Relaxed structures from a DFT study of C on O's site next to Cl on O's site in ZrO2 (P21/c)

They can include metastable forms and reference structures, such as a clean host or a free molecule. Learned potentials proposed many of the starting structures, and made any amorphous part.

A periodic cell (CClO94Zr48, charge +3), relaxed in r2SCAN:
144
Lattice="-4.2817 -10.4501 -5.2588 4.2817 -10.4501 5.2588 -11.1779 5.2251 5.2588" pbc="T T T"
Zr -3.376 -10.193 -3.736
O -4.954 -8.984 -2.745
O -4.482 -11.773 -2.514
O -4.201 -6.342 -2.316
O -7.784 -9.603 -1.857
O -2.651 -14.817 -1.823
O -2.607 -9.472 -1.829
Zr -6.084 -10.699 -1.544
Zr -6.082 -5.493 -1.458
C -3.374 -5.392 -1.461
Zr -3.812 -13.277 -1.08
Zr -8.984 -8.079 -1.107
Zr -3.905 -8.129 -1.031
O -2.08 -17.476 -0.904
O -7.225 -12.2 -0.844
O -2.098 -12.163 -0.815
O -7.248 -7.021 -0.812
O -12.403 -6.935 -0.805
O -2.505 -6.33 -0.812
O -0.234 -14.386 -0.155
O -0.196 -19.595 -0.139
O -5.369 -14.433 -0.099
O -10.576 -9.17 -0.111
O -5.398 -9.247 -0.115
O -0.279 -9.18 -0.099
O -0.197 -4.002 -0.093
O -10.564 -3.946 -0.119
O -5.633 -3.998 -0.002
O -4.906 -11.746 0.119
O -10.068 -6.487 0.114
O -4.997 -6.597 0.192
O -3.017 -8.696 0.748
O -3.088 -3.501 0.734
O -3.037 -13.962 0.813
O -8.247 -8.736 0.814
O -13.363 -3.453 0.813
O -8.298 -3.438 0.874
Zr -1.409 -18.119 0.994
Zr -6.475 -12.848 1.107
Zr -1.329 -12.834 1.087
Zr -11.649 -7.606 1.109
Zr -11.613 -2.394 1.091
Zr -1.298 -7.657 1.209
Zr -6.553 -7.629 1.159
Zr -1.311 -2.464 1.165
Zr -6.559 -2.401 1.18
Zr 0.93 -15.455 1.389
Zr -4.218 -15.472 1.541
Zr -4.255 -10.255 1.536
Zr 0.934 -10.262 1.51
Zr -9.414 -10.247 1.532
Zr -4.247 -5.063 1.539
Zr -9.425 -5.01 1.537
Zr 0.909 -5.011 1.52
Zr -4.284 0.166 1.52
O -2.511 -0.906 1.71
O -2.409 -16.582 1.848
O -7.671 -11.332 1.815
O -2.527 -11.32 1.802
O -12.858 -6.064 1.813
O -7.688 -6.074 1.818
O -7.681 -0.832 1.825
O -2.536 -6.16 1.869
O -0.683 -14.371 2.481
O -5.798 -14.335 2.511
O -10.984 -9.096 2.508
O -5.82 -9.11 2.516
O -0.65 -9.105 2.54
O -10.991 -3.867 2.526
O -0.684 -3.871 2.524
O -5.833 1.331 2.519
O -5.826 -3.888 2.556
O -5.325 -17.029 2.745
O -10.52 -11.785 2.739
O -5.331 -11.787 2.742
O -10.529 -6.56 2.742
O -0.18 -6.57 2.744
O -5.36 -1.342 2.749
O -0.241 -11.848 2.753
O -5.357 -6.562 2.768
O -10.492 -1.338 2.756
O -8.64 -14.787 3.433
O -3.478 -9.552 3.412
O -3.481 -4.344 3.413
O -3.5 -14.83 3.466
O 1.637 -9.736 3.509
O -8.675 -9.599 3.474
O -8.692 -4.389 3.505
O -8.677 0.887 3.468
Zr -11.955 -0.174 3.648
Zr -6.904 -15.887 3.729
Cl 2.407 -12.788 3.738
Zr -1.794 -10.703 3.735
Zr -12.084 -10.644 3.7
Zr -6.91 -10.644 3.727
Zr -12.088 -5.427 3.732
Zr -6.938 -0.198 3.747
Zr -1.772 -5.454 3.761
Zr -6.924 -5.43 3.754
Zr -9.777 -13.238 4.147
Zr -9.831 -8.034 4.131
Zr 0.107 -13.477 4.209
Zr -4.692 -13.283 4.159
Zr 0.449 -8.094 4.15
Zr -4.675 -8.041 4.152
Zr -9.846 -2.851 4.171
Zr -4.693 -2.839 4.151
Zr -9.815 2.429 4.166
O -8.091 -12.166 4.448
O -8.066 -7.022 4.396
O -8.124 -1.749 4.428
O -2.963 -12.207 4.455
O -2.933 -6.963 4.465
O -6.255 -9.153 5.141
O -1.111 -9.241 5.153
O -6.269 -3.939 5.162
O -11.11 -1.312 5.311
O -11.08 3.992 5.348
O -0.648 -11.815 5.376
O -10.968 -11.714 5.378
O -5.775 -11.696 5.368
O -10.921 -6.485 5.368
O -5.754 -6.476 5.361
O -0.581 -6.534 5.38
O -5.79 -1.26 5.365
O 1.202 -8.743 6.039
O -3.91 -3.491 6.045
O -3.924 -8.7 6.071
O -9.103 -8.643 6.136
O -9.178 -3.377 6.145
O -9.13 1.802 6.107
Zr -7.335 -7.577 6.333
Zr -7.369 -2.372 6.335
Zr -2.184 -7.626 6.372
Zr -5.1 -10.201 6.759
Zr -5.069 -5.007 6.759
O -8.395 -5.872 6.861
O -8.529 -0.808 7.012
O -8.497 -11.263 7.05
O -3.359 -6.094 7.069
O -6.685 -9.102 7.76
O -6.662 -3.84 7.767
O -6.169 -6.542 7.98
Zr -7.658 -5.259 8.879

A periodic cell (CClO94Zr48, charge -2, net moment 1 μB), relaxed in r2SCAN:
144
Lattice="-4.2817 -10.4501 -5.2588 4.2817 -10.4501 5.2588 -11.1779 5.2251 5.2588" pbc="T T T"
Zr -3.387 -10.257 -3.742
O -4.966 -9.106 -2.75
O -4.49 -11.792 -2.516
O -4.474 -6.583 -2.514
O -2.62 -14.804 -1.819
O -7.807 -9.609 -1.787
O -2.649 -9.6 -1.817
O -2.675 -4.381 -1.793
Zr -6.089 -10.638 -1.537
Zr -6.053 -5.45 -1.526
Zr -3.818 -13.27 -1.113
Zr -3.823 -8.069 -1.103
Zr -9.056 -7.951 -1.053
O -2.071 -17.434 -0.846
O -7.218 -12.224 -0.845
O -2.081 -12.19 -0.827
O -7.202 -6.992 -0.85
O -2.08 -7.021 -0.821
O -0.244 -19.645 -0.121
O -5.387 -14.399 -0.113
O -0.253 -14.418 -0.113
O -10.571 -9.268 -0.075
O -5.387 -9.18 -0.112
O -0.248 -9.2 -0.118
O -5.409 -3.964 -0.111
O -0.52 -4.039 0
O -4.906 -11.706 0.113
O -4.897 -6.489 0.117
C -10.152 -6.443 0.069
O -3.057 -13.906 0.803
O -8.213 -8.712 0.835
O -3.072 -8.7 0.839
O -13.38 -3.49 0.817
O -8.194 -3.451 0.815
O -3.15 -3.419 0.88
Zr -1.324 -18.077 1.094
Zr -6.483 -12.815 1.082
Zr -1.33 -12.832 1.106
Zr -11.58 -7.636 1.141
Zr -6.501 -7.612 1.095
Zr -1.332 -7.611 1.099
Zr -11.637 -2.393 1.092
Zr -6.463 -2.392 1.111
Zr -1.364 -2.388 1.134
Zr -4.21 -15.456 1.483
Zr 0.89 -15.459 1.536
Zr -9.395 -10.242 1.515
Zr -4.25 -10.227 1.532
Zr 0.893 -10.231 1.524
Zr -9.431 -5.018 1.479
Zr -4.26 -5.009 1.538
Zr 0.895 -5.017 1.528
Zr -4.267 0.253 1.567
O -2.469 -16.508 1.765
O -7.638 -11.285 1.791
O -2.509 -11.304 1.809
O -12.868 -6.138 1.775
O -7.636 -6.07 1.804
O -2.507 -6.062 1.791
O -7.64 -0.835 1.755
O -2.532 -0.833 1.799
O -0.689 -14.319 2.515
O -5.734 -14.249 2.487
O -10.958 -9.122 2.539
O -5.821 -9.091 2.515
O -0.682 -9.099 2.518
O -11.015 -3.908 2.497
O -5.831 -3.877 2.532
O -5.85 1.369 2.525
O -5.268 -16.979 2.634
O -0.677 -3.875 2.559
O -10.49 -11.81 2.744
O -5.332 -11.759 2.743
O -5.332 -6.571 2.746
O -0.194 -6.575 2.729
O -10.514 -1.401 2.706
O -0.193 -11.791 2.754
O -10.525 -6.588 2.797
O -5.356 -1.346 2.755
O -3.489 -14.807 3.439
O -8.654 -14.882 3.49
O -8.655 -9.591 3.461
O -3.515 -9.607 3.48
O 1.632 -9.601 3.465
O -8.679 -4.401 3.51
O -3.526 -4.389 3.497
O -8.812 0.642 3.484
Zr -6.716 -15.699 3.678
Zr -12.066 -10.68 3.725
Zr -6.913 -10.652 3.736
Zr -1.746 -10.643 3.742
Zr -12.08 -5.448 3.718
Zr -6.935 -5.442 3.729
Zr -1.772 -5.438 3.734
Zr -12.089 -0.266 3.72
Zr -6.968 -0.225 3.733
Cl -7.982 3.111 3.819
Zr -9.839 -2.854 4.146
Zr -9.822 -13.311 4.153
Zr 0.458 -13.286 4.166
Zr -4.617 -13.222 4.155
Zr -9.843 -8.069 4.168
Zr -4.682 -8.046 4.154
Zr 0.465 -8.05 4.153
Zr -4.7 -2.823 4.168
Zr -10.181 2.187 4.175
O -8.104 -12.196 4.415
O -2.897 -12.188 4.425
O 2.209 -12.23 4.42
O -8.1 -6.989 4.429
O -2.908 -7.032 4.379
O -8.067 -1.83 4.415
O -6.234 -14.238 5.109
O -6.264 -9.16 5.136
O -1.114 -9.157 5.153
O -6.253 -3.978 5.16
O -0.597 -6.476 5.32
O -10.933 -11.728 5.366
O -5.77 -11.67 5.357
O -0.619 -11.69 5.381
O -10.943 -6.498 5.387
O -5.765 -6.491 5.366
O -10.915 -1.308 5.367
O -5.779 -1.297 5.379
O -10.962 3.941 5.359
O -9.188 1.727 6.002
O -9.119 -8.7 6.091
O 1.205 -8.676 6.087
O -3.966 -8.644 6.129
O -9.111 -3.467 6.109
O -3.979 -3.393 6.127
Zr -7.365 -7.612 6.346
Zr -2.202 -7.583 6.354
Zr -7.352 -2.415 6.365
Zr -5.114 -10.235 6.788
O -3.245 -5.882 6.84
Zr -5.081 -5.021 6.779
O -8.571 -6.083 7.046
O -8.579 -11.343 7.054
O -8.526 -0.863 7.05
O -6.835 -9.164 7.721
O -6.688 -3.894 7.782
O -6.291 -6.618 7.974
Zr -7.802 -5.455 8.976
